Computed values

Within PBEsol, GeNiTa in P6₃mc is found to have a ΔEf of -0.41 eV per atom.

Within SevenNet-0 (machine-learned potential), nickel oxide (NiO) in P4₂/mmc is found to have a lowest zone-center optical phonon frequency (negative if imaginary) of -270.6 cm⁻¹.

Within r2SCAN, Ba₄CdZn in Cmmm is found to have a cell length a of 5.974 angstrom, a b-axis length of 15.39 angstrom, a unit-cell parameter c of 5.974 angstrom, a D_calc of 4.397 g cm⁻³, a mean distance to the closest neighbouring atom of 3.569 angstrom and a minimum distance from Ba to its nearest neighbors of 3.568 angstrom.

Co₂LaSi₂Zr in P3̄m1 ((0001) plane strained biaxially by -1%) was studied in SevenNet-l3i5 (machine-learned potential) (remark: without LO-TO splitting), where its top zone-centre optical mode equals 303 cm⁻¹.

Within PBEsol, Ag₂CuSiTe₄ in I4̄2m (+2% axial strain in the [001] direction) is found to have a theoretical energy band gap of 0.00 eV.

Within BEEF-vdW, Ga2Al3Sb5 in C2 is found to have an atomic volume of 30.5 Å³ per atom.

Within PET-OMat-S (machine-learned potential), Ag₅Sn in P6̄2m is found to have a lowest zone-center optical phonon frequency (negative if imaginary) of 53.25 cm⁻¹.

Within PBEsol, Cu₃PSSe₃ in Cm (remark: doubtful: the gap is so narrow that the bands may be crossed or inverted) is found to have a theoretical direct band gap of 0.150 eV.

Al₃As₅B₂ in R3m (lattice parameters set to Ga₃B₂As₅ values) was studied in HSE06, where its theoretical direct band gap equals 1.262 eV.

Ag₂CaLa in Fm3̄m was studied in HISS, where its DOS within ~0.2 eV of EF equals 0.740 states/eV per atom and its average Fermi velocity equals 5.206 10⁵ m/s.

CFe₂Si₂Y₂ in C2/m (P = 1.5 GPa) was studied in rMS-RPBEl, where its DOS within ~0.2 eV of EF equals 0.436 states/eV per atom.

TeO3 in R-3c (-2% biaxial strain in the (0001) plane) was studied in PBEsol, where its E_strain equals 4.559 meV per atom and its half-trace of the in-plane stress tensor (compression negative) equals -2.856 GPa.

AlBGaP₃ in P3m1 ((0001) plane strained biaxially by +0.75%) was studied in GW (G0W0 from HSE06), where its theoretical energy band gap equals 2.02 eV.

AgHfNb in P4/nmm was studied in SCAN, where its ΔEf equals -0.11 eV per atom.

Within PBEsol, SrMg2As2 in P-3m1 (+4.5% uniaxial strain along [0001]) is found to have an E_strain of 11.89 meV per atom and a uniaxial stress σ (positive in tension) of 3.466 GPa.

AsCa₄Ge in P4/mmm was studied in PBEsol, where its DOS within ~0.2 eV of EF equals 0.452 states/eV per atom, its Voigt–Reuss–Hill shear modulus equals 24.80 GPa, its polycrystalline Young's modulus (Hill) equals 61.82 GPa, its C11 equals 72.56 GPa, its C12 equals 34.45 GPa and its C13 equals 15.59 GPa.